The reaction [C5H7O2]* + Mo(NMe2)4 → NMe2* + [C5H7O2]Mo(NMe2)3* (Mo(NMe2)4 = tetrakis(dimethylamido)molybdenum) at a full inhibitor layer of acetylacetone (enol) (bound by Hacac → C5H7O2* + ½ H2; 2.7 per nm²) on bare W(110) (1.48 nm² cell, gas at 10 Pa) was studied in transition-state theory on optB88-vdW//r2SCAN+rVV10 (remark: not checked against measurements; from a constrained structure, not a true saddle; the final products' energy is unknown; with estimated vibrations), where its log10 of the site-normalised net rate (s⁻¹) at 150 °C, parallel reactions not considered equals -49.5, its log10 of the site-normalised net rate (s⁻¹) at 250 °C, parallel reactions not considered equals -41.2 and its log10 of the site-normalised net rate (s⁻¹) at 350 °C, parallel reactions not considered equals -35.6.
Within r2SCAN ΔSCF on r2SCAN+rVV10 geometries, a C atom (bonded to H and 2 C; one of 5 alike) of intact adsorbed aniline on adsorbate-free (111) surface of CoSi2 with Si/Co/Si as its top three atomic layers (surface concentration Γ = 0.91 nm⁻²) (remark: not checked against measurements) is found to have a C 1s XPS chemical shift, vacuum-referenced by adding the adsorbate-free surface's work function, with respect to C bound to H and 2 C in gas-phase aniline (1.39 and 1.39 Å from its heavy neighbours) of -0.32 eV, an initial-state part of the C 1s shift (relative to C bonded to H and 2 C in gaseous aniline, 1.39 and 1.39 Å from its heavy neighbours, after adding the adsorbate-free surface's work function) of 1.72 eV and a final-state (screening) part of the C 1s shift (relative to C bonded to H and 2 C in gaseous aniline, 1.39 and 1.39 Å from its heavy neighbours, after adding the adsorbate-free surface's work function) of -2.04 eV.